Computed values

Within r2SCAN, MgTiRhIn (space group #216) is found to have a single-crystal elastic constant C44 of 70.47 GPa, a ν$_{VRH}$ of 0.359, a longitudinal wave speed c$_L$ in a polycrystal of 5.041 km s⁻¹, a transverse elastic wave velocity in the polycrystal of 2.366 km s⁻¹ and a Θ$_D$ (elastic) of 310.7 K.
Cd2Si (space group Fm-3m) was studied in HSE06, where its single-crystal elastic constant C44 equals 25.74 GPa, its ν$_{VRH}$ equals 0.321, its longitudinal wave speed c$_L$ in a polycrystal equals 3.812 km s⁻¹, its transverse elastic wave velocity in the polycrystal equals 1.956 km s⁻¹ and its Θ$_D$ (elastic) equals 231.8 K.
Within PBEsol, Ag$_2$ZnSiTe$_4$ (space group #121) is found to have a single-crystal elastic constant C44 of 23.11 GPa, a ν$_{VRH}$ of 0.351, a longitudinal wave speed c$_L$ in a polycrystal of 3.516 km s⁻¹, a transverse elastic wave velocity in the polycrystal of 1.683 km s⁻¹ and a Θ$_D$ (elastic) of 183.3 K.
TiZnIn$_2$ (space group #123) was studied in WC (remark: doubtful: differences from other cells or methods may come from unequal k-meshes, smearings or other settings), where its single-crystal elastic constant C44 equals 58.24 GPa.
RbCsS (space group #216) was studied in r2SCAN, where its single-crystal elastic constant C44 equals 4.75 GPa, its ν$_{VRH}$ equals 0.335, its longitudinal wave speed c$_L$ in a polycrystal equals 2.726 km s⁻¹, its transverse elastic wave velocity in the polycrystal equals 1.358 km s⁻¹ and its Θ$_D$ (elastic) equals 130.1 K.
Within MACE-MPA-0 (machine-learned potential), HfCrSi$_2$C$_4$ (space group #156) (remark: doubtful: the cell is unstable against strain in DFT) is found to have a single-crystal elastic constant C44 of 4.71 GPa and a ν$_{VRH}$ of 0.404.
SrZnAsH (space group #156) was studied in MACE-MPA-0+D3(BJ) (machine-learned potential), where its single-crystal elastic constant C44 equals 44.01 GPa, its ν$_{VRH}$ equals 0.204, its longitudinal wave speed c$_L$ in a polycrystal equals 4.320 km s⁻¹, its transverse elastic wave velocity in the polycrystal equals 2.633 km s⁻¹ and its Θ$_D$ (elastic) equals 331.1 K.
HfAuAgZn (space group #216) was studied in PBEsol, where its single-crystal elastic constant C44 equals 58.15 GPa and its ν$_{VRH}$ equals 0.423.
HfV$_2$N (space group #129) was studied in PET-OMat-S (machine-learned potential), where its single-crystal elastic constant C44 equals 52.96 GPa, its ν$_{VRH}$ equals 0.321, its longitudinal wave speed c$_L$ in a polycrystal equals 5.713 km s⁻¹, its transverse elastic wave velocity in the polycrystal equals 2.931 km s⁻¹ and its Θ$_D$ (elastic) equals 416.9 K.
Al$_5$N$_2$P$_3$ (space group #160) was studied in PBEsol, where its single-crystal elastic constant C44 equals 41.89 GPa, its ν$_{VRH}$ equals 0.300, its estimated Vickers hardness (empirical correlation) equals 7.438 GPa, its longitudinal wave speed c$_L$ in a polycrystal equals 8.080 km s⁻¹, its transverse elastic wave velocity in the polycrystal equals 4.321 km s⁻¹ and its Θ$_D$ (elastic) equals 569.0 K.
LiRuSb$_2$O$_6$ (space group #146) was studied in PBEsol, where its single-crystal elastic constant C44 equals 48.04 GPa, its ν$_{VRH}$ equals 0.282, its longitudinal wave speed c$_L$ in a polycrystal equals 4.451 km s⁻¹, its transverse elastic wave velocity in the polycrystal equals 2.453 km s⁻¹ and its Θ$_D$ (elastic) equals 354.9 K.
TiNb2CN2 (space group I4mm) was studied in PET-OMAD-S (machine-learned potential), where its single-crystal elastic constant C44 equals 137.5 GPa, its ν$_{VRH}$ equals 0.243, its longitudinal wave speed c$_L$ in a polycrystal equals 8.269 km s⁻¹, its transverse elastic wave velocity in the polycrystal equals 4.817 km s⁻¹ and its Θ$_D$ (elastic) equals 729.9 K.